First-principles data

LAK with a full core hole on r2SCAN geometries gives an O atom (neighbours Ga at 2.07 Å (which has 5 O), In at 2.15 Å (6 O), In at 2.23 Å (5 O), In at 2.30 Å (6 O)) in amorphous In-Ga-O with In:Ga = 2:1 (defect-free, quenched sample 5, 1 eV broadening, energy scale calibrated to ZnO's measured peak) (remark: such values missed their lab check; a learned potential made the glass) a X-ray absorption onset E_onset at the O K edge (0.25 Mb criterion) of 531.82 eV, an E_centroid (O K-edge XAS, 528–548 eV) of 538.16 eV, a position of the 1st of 2 absorption peaks at the O K edge of 533.9 eV and an O K-edge absorption peak energy (2nd of 2 peaks) of 539.4 eV.